First-principles data

formula & symmetry & theory & volume [Å³ per atom] \\
\hline
Sc$_3$AsSe$_6$ & P6$_3$/mcm & r2SCAN+rVV10 & 24.6 \\
Zn$_2$WO$_4$ & C222$_1$ & r2SCAN+U & 11.2 \\
Mo5N6 & P63/mcm & DFT (r2SCAN) & 10.4 \\
MgGa$_2$O$_2$ & P2$_1$/m & DFT (r2SCAN) & 13.3 \\
VWNi$_2$ & P2$_1$/m & DFT (r2SCAN) & 12.4 \\
Co$_3$AsP & Pmm2 & r2SCAN+rVV10 & 12.0 \\
V3Si4O10F2 & C2/m & r2SCAN+rVV10 & 11.9 \\
ScCu$_3$ & Pm$\bar{3}$m & DFT (r2SCAN) & 14.3 \\